According to r2SCAN, the FeGeO₃ clinopyroxene(001) surface (t_film = 5.0 Å) has an electron affinity of 4.00 eV.
According to LDA, CuZnOS (space group #156) has a volume of 13.8 Å³/atom.
At the r2SCAN level, MgCd₃Zn₂Te₆ (space group #8) shows an electron effective mass of 0.12 m_e.
At the HSE06 level, Si substituting for N in H6PNO4 (space group I-42d) (1 in 4) shows a computed widest gap near the Fermi level of 5.756 eV, a computed gap between filled and empty levels of 1.054 eV, a net spin moment of the cell of 1 μB and a largest spin moment on one atom of 0.227 μB. Experiment gives undoped H6PNO4 (I-42d) an optical gap of 6.8 eV (approximate one-photon absorption edge).